hybrid DFT (HSE06) gives Ag2HgSnTe2Se2 (C2) a computed lowest direct bandgap of 0.45 eV. DFT (r2SCAN) predicts that ScZr2N3 (Pnnm) has an electrical resistivity due to phonon scattering at 300 K in the direction of highest conductivity, calculated with r²SCAN of 27.27 μΩ-cm. r2SCAN+U predicts that Ba4SrFeOs2O12 (C2/m) has a highest magnetic moment on any atom of 3.86 μB, a saturation magnetisation μ_0M_s of 0.00 T, a modulus of the electron spin polarization P(EF) of 0.00 % and an energy by which FM order is favored over the best competing order of -92 meV per magnetic atom. G₀W₀@r2SCAN predicts that tetragonal GeP has a G0W0 quasiparticle lifetime of electrons 2 eV above the Fermi level of 19.7 fs, a hot-electron inelastic mean free path at 2 eV calculated with G0W0 of 16.4 nm, a hot-electron inelastic mean free path at 5 eV calculated with G0W0 of 3.6 nm, a τh at 2 eV (G₀W₀) of 14.9 fs and a hole IMFP at 2 eV (G0W0) of 12.9 nm.